Calculated properties

Q: What does r2SCAN+rVV10 give for an individual Rh adatom on the (100) face of rhodium?
A: The distance to the closest Rh atom at the transition state for the easiest surface hop is 2.35 Å, the vertical distance above the clean surface's outermost atom at the saddle of the minimum-barrier hop is 1.83 Å, the Bader charge at the saddle point of the lowest-barrier hop is 0.04 e and the magnitude of the adatom's Hirshfeld spin moment at the transition state of the lowest-barrier hop is 1.21 μ_B.